DFT results

1. Cd3SnSF6 (space group Pc): r2SCAN+rVV10 net magnetic moment μ 0.00 μ_B/atom
2. HoPd2Ge (space group Pnma): r2SCAN shear elastic modulus 47 GPa, Young's modulus (Y) 125 GPa
3. Y7H2O7F5 (space group P-1): an estimate of Ce³⁺'s light (r2SCAN+U ΔSCF and a learned potential's force constants, scaled to measurement) estimated Eem (Ce³⁺, 5d→4f) 2.41 eV
4. BaCd4Al12Se9S12 (space group Fmm2): G0W0 with spin-orbit coupling computed band gap Eg 3.20 eV
5. Sr5NiPd3Zn (space group Cmc21): r2SCAN volume 27.8 Å^3/atom
6. TiAl2Ge (space group I4/mmm): r2SCAN average vacancy-set energy 0.75 eV
7. MgCo8Al7 (space group Pm-3m): r2SCAN crystal density 6.21 g/cm3, formation energy ΔEcp relative to the most competing phases 37 meV atom⁻¹, E_coh per atom 4.48 eV/atom, density of states at the Fermi level 0.19 per eV per atom
8. BeGeN2 (space group I-42d): TASK computed difference between the minimum direct gap and the fundamental gap with the TASK functional 0.07 eV
9. RbKCuP (space group Pnma): r2SCAN+rVV10 formation enthalpy -0.37 eV/atom
10. Sm2MgHfO6 (space group P21/c): r2SCAN crystal density 7.96 g/cm3, formation energy ΔEcp relative to the most competing phases 3 meV atom⁻¹
11. Fe2MoN3 (space group P63/mmc): r2SCAN largest local moment 3.26 Bohr magnetons, saturation magnetisation μ_0M_s 0.00 T, magnitude of the spin polarisation of the Fermi-level density of states 0.00 %, ferromagnetic stabilization energy relative to the lowest competing magnetic order -83 meV per magnetic atom
12. Sc2ZrO5 (space group C2/c): r2SCAN net magnetic moment μ 0.00 μ_B/atom
13. LaHf2N4 (space group P21/c), spin-unpolarized: r2SCAN formation enthalpy -1.59 eV/atom
14. ZrCo4Cd (space group F-43m): r2SCAN largest local moment 1.75 Bohr magnetons, saturation magnetisation μ_0M_s 0.83 T, magnitude of the spin polarisation of the Fermi-level density of states 67 %, ferromagnetic stabilization energy relative to the lowest competing magnetic order 44.7 meV per magnetic atom
15. Na2Mg4TiF14(001) surface (space group C2/m): r2SCAN ionization potential 9.78 eV
16. YPd5Ag2Hg2 (space group Cmmm): r2SCAN formation enthalpy -0.41 eV/atom
17. EuAg15BeAl7B8O32 (space group P1): r2SCAN formation enthalpy -1.91 eV/atom
18. Os4ZnGa6Si (space group P2), (13-1) surface: r2SCAN (remark: may be polar) E_surf 1.81 J/m²
19. Sc2Ni3Si (space group P63/mmc): r2SCAN net magnetic moment μ 0.00 μ_B/atom
20. CsLaZnTe3(130) surface (space group Cmcm): r2SCAN+rVV10 E_surf 0.33 J/m²
21. LiY2Ru (space group P4/mbm), (101) surface: r2SCAN (remark: on (101), C next to Y, H to Ru and Y) E_ads(dissociated CH4, adjacent fragments, r2SCAN) -0.97 eV
22. HgBeS2 (space group I-42d): HSE06 computed direct band gap 2.49 eV, bandgap calculated with spin–orbit coupling (SOC) 2.49 eV
23. wurtzite-derived Mg2PN3(100) surface: r2SCAN r2SCAN molecular adsorption energy of H2 -0.13 eV
24. SrHf8C2N8 (space group P2/m), interstitial He: r2SCAN (remark: in a cell of 38 atoms) interstitial helium binding energy -0.23 eV, volume change on inserting one He atom 1.3 Å^3